DFT results

Formula	Space group	Method	Remark	Excess of the least direct gap over the band gap by DD-r2SCANH [eV]
TmBiO₃	R3c, #161	DD-r2SCANH	4f levels left out	0.19